Q: What does PBEsol on HSE06 geometries give for vanadium substituting for silicon next to a silicon monovacancy in 4H-SiC (4H polytype, charge -2, spin 1/2, on the hexagonal site of Si and the quasi-cubic site of Si, about C1 symmetry, nucleus: V with 4 C at 1.77 to 2.08 Å, part of the defect, 4.38 Å from the atom with the most spin) (remark: not checked against measurements; the ground state is unsure)?
A: The ⁵¹V nuclear quadrupole coupling constant (NQCC) is 8.64 MHz.